Simulation summary

With HSE06 on r²SCAN geometries, we obtain for an In atom (bonded to 4 O; 3.20 Å from the defect) at interstitial H (charge +1; as a hydroxyl; nearest metals Zn at 2.5 Å, In at 2.7 Å, In at 2.8 Å, In at 3.2 Å and In at 3.2 Å) in non-crystalline In–Ga–Zn oxide with [In]:[Ga]:[Zn] = 2:1:1 (remark: such values missed their lab check, which had only other elements; a learned potential made the glass; the sign means little, as η is near 1) a ¹¹⁵In nuclear quadrupole coupling constant (C_Q) of 244 MHz. With RPBE ΔSCF on r²SCAN+rVV10 geometries, we obtain for a C atom (in C2H6NSn; bonded to 3 H and N) of reacted Sn(NMe2)4 (split into C2H6NSn (on Si and Ti), 2 × C2H6N (on Ti) and C2H6N (on Si)) on clean (001)-oriented C54 TiSi₂ surface (coverage 0.64 per nm²) (remark: its lab check passed, but had no case like this; the thin slab distorts; the surface is metastable, as it has a lower form; other products may be lower; the hole is probably overscreened in this small cell; a charge-transfer final state, so the main line may lie higher) a C 1s core-level binding energy (CLBE, Fermi-level reference, aligned to one measured peak) of 285.99 eV. Calculations on CH₃C(O)NCH₂* → CH₃C(O)NCH* + H* on Cu(111) with RPBE//rev-vdW-DF2 yield a forward barrier Ea,fwd, referenced to the adsorbed reactant of 1.37 eV and an ETS − E(gas-phase reactant) of 1.27 eV. With r2SCAN meta-GGA, we obtain for an O atom (bonded to 1 In, 1 Ga and 1 Zn; to 1 In, 1 Ga and 2 Zn without the defect; 2.36 Å from the defect) at an O vacancy holding two H (charge 0; as two H on metals; the missing O was bonded to 1 In, 1 Ga and 2 Zn; nearest metals Ga at 1.9 Å, Zn at 2.2 Å, In at 2.4 Å, Zn at 2.5 Å and Ga at 3.5 Å) in amorphous InGaZnO₄ generated with a cooling rate of 3 K/ps (remark: not checked against measurements; a learned potential made the glass; with the core hole its sign may differ) an O 1s binding energy shift in the initial-state approximation, relative to the O mean in the pristine film of -0.70 eV and an initial-state contribution to the O 1s binding energy shift, referenced to the same atom with no defect present of 0.21 eV. Calculations on the gas-phase ion-pair formation e⁻ + TiCl2(OEt) → TiCl(OEt)⁺ + Cl⁻ + e⁻ with PBE0-D3(BJ)//ωB97X-D3(BJ) (remark: not checked against measurements) yield a thermochemical onset at 0 K of 8.22 eV. With r2SCAN meta-GGA, we obtain for a periodically ordered alloy containing 1 C_Si per 32 Si lattice sites in Si in Fd3̄m (neutral Si31C cell of symmetry I-43m, in shear on (111) along [11-2], other stresses relaxed) a length of the most stretched Si–Si bond at 0% shear strain of 2.380 Å, a length of the most stretched Si–Si bond at 1.4% shear strain of 2.387 Å, a length of the most stretched Si–Si bond at 3.5% shear strain of 2.397 Å, a length of the most stretched Si–Si bond at 7% shear strain of 2.413 Å, a length of the most stretched Si–Si bond at 10.5% shear strain of 2.428 Å and a length of the most stretched Si–Si bond at 14% shear strain of 2.441 Å. With r2SCAN meta-GGA, we obtain for an O atom (bonded to 1 In and 2 Ga; 2.69 Å from the defect) at an O vacancy holding one H (charge +1; as H on metal; the missing O was bonded to 3 In and 1 Ga; nearest metals In at 2.0 Å, In at 2.2 Å, In at 2.3 Å, Ga at 2.9 Å and In at 3.7 Å) in non-crystalline In-Ga oxide of metal composition In:Ga = 3:1 (remark: such values missed their lab check; a learned potential made the glass) a nuclear quadrupole coupling constant C_Q of ¹⁷O of 6.44 MHz and an electric field gradient asymmetry parameter of 0.24. With scalar-relativistic LDA, we obtain for an isolated neutral Ca–Ba atom pair (lowest electronic state found, relative to the separate atoms) (remark: not checked against measurements) an E_int at R = 0.7 Å of 624.6 eV, an E_int at R = 0.8 Å of 400.5 eV, an E_int at R = 0.9 Å of 269.4 eV, an E_int at R = 1 Å of 184.8 eV, an E_int at R = 1.1 Å of 125.7 eV and an E_int at R = 1.2 Å of 86.33 eV. Calculations on the gas-phase reaction W(NtBu)2I2 → W(NtBu)2I + I with a collision-limit estimate on PBE0-D3(BJ) (remark: not checked against measurements) yield an upper bound on log10(k∞/s⁻¹) at 200 °C of -17.1, an upper bound on log10(k∞/s⁻¹) at 300 °C of -11.0 and an upper bound on log10(k∞/s⁻¹) at 400 °C of -6.7. Calculations on the reaction Si(CH3)3(N(C(CH3)(NCH3))(CH3))* → Si(CH3)2(N(C(CH3)(NCH3))(CH3))* + CH3* on Ir(111) with RPBE//rev-vdW-DF2 (remark: the reactant is unbound in this method, so this means little) yield a forward barrier Ea,fwd, referenced to the adsorbed reactant of 0.98 eV. Calculations on tetragonal MoSi₂(112) slab, Si-terminated, with adsorbed atomic Cl with detailed balance with unit sticking on RPBE//rev-vdW-DF2 (remark: the same calculation in rev-vdW-DF2 missed its lab check on binding energies) yield a log10(k_des/s⁻¹) at 200 °C of -22.2, a log10(k_des/s⁻¹) at 300 °C of -15.9 and a log10(k_des/s⁻¹) at 400 °C of -11.5. With RPBE ΔSCF on r²SCAN+rVV10 geometries, we obtain for an N atom (bonded to 2 C, and to 2 Mo of the surface) of intact adsorbed pyridine on Mo(110), with half a layer of O in threefold hollows (2×1) (coverage 0.89 per nm²) (remark: its lab check passed, but had no case like this) a N 1s core-level binding energy (CLBE, Fermi-level reference, aligned to one measured peak) of 399.21 eV. With LC-ωPBE-D3(BJ)/SMD//B3LYP-D4, we obtain for the aqueous cleavage of the Si-N bond of Si(NH2)2F-NHSiH3 (a cluster model of silicon nitride) by H3PO4 (2 further explicit waters, etchant at 1 mol/L, associative path) (remark: this method missed its lab check; probably overstates the barrier, as another protonated group would leave first; ωB97M-V's Si-N barriers are far below those from measured etch rates) a ΔG‡(25 °C, largest rise from reactants or any earlier minimum) of 26.2 kJ mol⁻¹ and a log10 of the reaction rate per bond in 1/s from the Eyring equation at 25 °C with 1 M etchant of 8.2. With r2SCAN meta-GGA, we obtain for N on O's site in amorphous In2O3 (at an O site originally bonded to In at 2.17 Å, In at 2.18 Å, In at 2.29 Å, In at 2.37 Å) (remark: a learned potential made the glass; not checked against measurements, and a related check on crystals missed; the RPA puts such levels lower in energy; one site in one model; in a larger cell the conduction band may take its electrons) a (+1/-1) CTL below the CBM of -0.29 eV. Calculations on ZnO (P63mc) with Si on 1.39% of the Zn sites (5.9×10²⁰ cm⁻³) (periodic array of neutral dopants, at the undoped r2SCAN lattice, no spin-orbit coupling) with LAK on r²SCAN geometries (remark: not checked against measurements) yield a valence band edge shift due to doping (lowest split component) of -0.308 eV, a spectral weight of the lowest sublevel of the split valence band edge of 18 %, a doping-induced shift of the second-lowest VBM-derived level of 0.057 eV and a weight of the second-lowest split VBM level in the spectral function of 73 %. Calculations on an anatase cell of 16 TiO₂ units in which fluorine replaces 4 of the oxygen atoms and 1 titanium atom is missing (lowest arrangement found, stress-free, space group C2, the ideal anatase cell's axes a ≤ b) with DFT-LDA (remark: the same calculation in PBEsol on the r2SCAN+rVV10 structure missed its lab check) yield an optical dielectric constant along the a axis of 6.16, a bb component of the electronic dielectric tensor of 6.16 and an ε^∞_cc of 5.75.